Simulation summary

A Ga atom (bonded to 4 O at 1.80 to 1.88 Å) in InGaZnO4 (amorphous, quench rate = 3 K/ps) (non-defective cell, melt-quench realization 5) was studied in HSE06 on r2SCAN geometries (remark: such values missed their lab check; a learned potential made the glass; the sign means little, as η is near 1), where its quadrupole coupling C_Q of ⁷¹Ga equals -11.1 MHz. A Ga atom (bonded to 4 O at 1.80 to 1.88 Å) in amorphous In-Ga-Zn-O (In:Ga:Zn = 1:4:1) (non-defective cell, melt-quench realization 2) was studied in HSE06 on r2SCAN geometries (remark: such values missed their lab check; a learned potential made the glass; the sign means little, as η is near 1), where its quadrupole coupling C_Q of ⁷¹Ga equals 14.9 MHz.